Computed values

Task: estimate the DFT-PBEsol result for orthorhombic Hf3PbO8 (Immm, No. 71) (-3% biaxial strain in the (001) plane).
Answer: strain energy E_s 39.84 meV per atom and average of the two in-plane principal stresses (tension taken as positive) -17.64 GPa

Task: estimate the DFT-r2SCAN result for rhombohedral HfSeH2 (R3m, No. 160).
Answer: bulk modulus 116 GPa

Q: What does DFT-PBEsol give for tetragonal Ti4TaW3Al2 (P4mm, No. 99)?
A: The bulk modulus is 167 GPa.

Task: estimate the DFT-HSE06 result for cubic Ba2CaH6 (Fm-3m, No. 225) (remark: without LO-TO splitting).
Answer: highest-frequency Γ mode without LO–TO splitting 1204 1/cm

Q: What does rMS-RPBEl give for orthorhombic In4N3As (Pmm2, No. 25) (remark: doubtful: it includes the strain energy of another functional's geometry)?
A: The E_f is 0.26 eV per atom.

Task: estimate the evGW0@PBEsol result for CdZnTe2 (P3m1).
Answer: calculated minimum direct energy gap 1.549 eV

Task: estimate the DFT-HSE06 result for CuAgCdSiSe2Te2 (P1).
Answer: mean atomic volume 26.9 Å³/atom

Q: What does DFT-HSE06 give for ZrNiZnAl (P-3m1)?
A: The mean atomic volume is 15.6 Å³/atom.

Q: What does DFT-r2SCAN give for rutile OsO2 (+1.8% shear strain between [110] and [001])?
A: The total EPC strength λ is 0.318 and the electronic MFP λ_e (T = 300 K) is 10.45 nm.

Task: estimate the DFT-r2SCAN result for tetragonal MgScTi2N (P4/mmm, No. 123).
Answer: 300 K lattice-scattering resistivity in the basal plane 34.26 μΩ cm, e-ph resistivity at 300 K (I ∥ c) 24.49 μΩ cm, total EPC strength λ 0.312 and electronic MFP λ_e (T = 300 K) 5.117 nm

Q: What does rSCAN give for Ti5In3 (Cmmm)?
A: The calculated energy band gap is 0.00 eV.

Q: What does DFT-PBEsol give for Ni6Cu2C (Fm-3m)?
A: The E_f is -0.01 eV per atom.

Q: What does MACE-MPA-0 (machine-learned potential) give for tetragonal LiBiW2O8 (I-4, No. 82) (remark: without LO-TO splitting)?
A: The highest-frequency Γ mode without LO–TO splitting is 854 1/cm.

Task: estimate the DFT-r2SCAN result for tetragonal TiPt2Ni (I-4m2, No. 119).
Answer: ρλ perpendicular to the c-axis 14.99 10⁻¹⁶ Ω m² and ρ_0λ along c 12.27 10⁻¹⁶ Ω m²

Task: estimate the DFT-r2SCAN result for tetragonal VMn2Zn (P4/mmm, No. 123) (remark: doubtful).
Answer: net spin moment 1.07 μ_B/atom

Task: estimate the DFT-HSE06 result for tetragonal CaMg2Au2 (I4/mmm, No. 139) (remark: without LO-TO splitting).
Answer: highest-frequency Γ mode without LO–TO splitting 292 1/cm

Q: What does AM05 give for cubic W6PtAl (Pm-3, No. 200) (on the lattice of Nb6PtAl)?
A: The average DOS within approximately ±0.2 eV of the Fermi level is 0.490 states/eV per atom.

Q: What does DFT (LDA) give for ScSeF (P63/mmc)?
A: The mean atomic volume is 14.9 Å³/atom.

Task: estimate the DFT-PBEsol result for HfZrGe2O8 (I-4m2) (+1.5% biaxial strain in the (100) plane).
Answer: lowest optical phonon frequency at Γ (imaginary shown as negative) 119.5 1/cm, relative permittivity ε_r (electronic contribution, averaged over directions) 4.490 and directionally averaged long-wavelength refractive index 2.119

Q: What does DFT-r2SCAN give for Ag2CdGeS4 (I-4) (remark: doubtful)?
A: The isotropic average of the lattice thermal conductivity tensor at 300 K is 0.649 W/(m·K), the phonon thermal conductivity perpendicular to the c-axis at 300 K is 0.670 W/(m·K), the lattice thermal conductivity in the c direction at 300 K is 0.608 W/(m·K) and the direction-averaged lattice contribution to the thermal conductivity at 300 K with every element isotopically pure is 0.651 W/(m·K).

Task: estimate the DFT-r2SCAN result for monoclinic KLa2NbO6 (C2/m, No. 12) (+3% biaxial strain in the (010) plane, other dimensions held).
Answer: lowest optical phonon frequency at Γ (imaginary shown as negative) 79.87 1/cm

Task: estimate the DFT-PBEsol result for trigonal Mg2CdZn3Se6 (P3m1, No. 156).
Answer: mean atomic volume 19.6 Å³/atom

In the lab, Cd0.75Hg0.25Te (alloy, F-43m) shows an optical gap of 1.03 eV (film, electrodeposited, annealed at 300 C, optical absorption).
Q: What does DFT-HSE06 give for monoclinic Cd3HgTe4 (Pm, No. 6)?
A: The calculated minimum direct energy gap is 1.046 eV.

Task: estimate the DFT-r2SCAN result for Sr4SbTe2Cl (I4/mmm) (+1.2% biaxial strain in the (100) plane).
Answer: calculated minimum direct energy gap 1.525 eV

Q: What does PET-MAD-S 1.6 (machine-learned potential) give for tetragonal SrCu2 (I41/amd, No. 141)?
A: The E_f is -0.05 eV per atom.

Q: What does M06-2X give for tetragonal KBaSeBr (P4/mmm, No. 123)?
A: The calculated minimum direct energy gap is 5.200 eV.

Q: What does DFT-PBEsol give for monoclinic Be2Zn3CdSe2Te4 (C2, No. 5)?
A: The orientationally averaged effective hole mass (harmonic average) is 0.230 mₑ, the isotropic shear modulus μ (Hill approximation) is 25.80 GPa, the E_VRH is 67.04 GPa, the Poisson's ratio (Voigt–Reuss–Hill average) is 0.299 and the polycrystalline longitudinal sound velocity is 4.035 km/s.

Q: What does MACE-MPA-0 (machine-learned potential) give for Sn6Si3Ge (R3m) (+1% uniaxial strain along [11-20], other dimensions held)?
A: The strain energy E_s is 0.676 meV per atom and the stress along the uniaxial loading direction (positive for tension) is 0.735 GPa.

Task: estimate the DFT-HSE06 result for trigonal Al4N3Sb (P3m1, No. 156) (at 3 GPa).
Answer: average DOS within approximately ±0.2 eV of the Fermi level 0.124 states/eV per atom

Q: What does r²SCAN+D3(BJ) give for InAlCl6 (C2) (-0.5% biaxial strain in the (001) plane)?
A: The calculated energy band gap is 4.43 eV.

Q: What does DFT-PBEsol give for tetragonal Zr5TaIr2 (P-4m2, No. 115) (on the lattice of Ti5TaIr2)?
A: The 300 K lattice-scattering resistivity in the basal plane is 29.36 μΩ cm, the e-ph resistivity at 300 K (I ∥ c) is 29.23 μΩ cm, the total EPC strength λ is 0.583 and the electronic MFP λ_e (T = 300 K) is 3.425 nm.

Task: estimate the DFT (LDA) result for monoclinic In2BiSbSe4 (P2/m, No. 10).
Answer: isotropic shear modulus μ (Hill approximation) 23.17 GPa, E_VRH 60.05 GPa, Poisson's ratio (Voigt–Reuss–Hill average) 0.296, polycrystalline longitudinal sound velocity 3.384 km/s, shear sound speed (polycrystalline) 1.821 km/s and elastic-constant Debye temperature T_D 204.2 K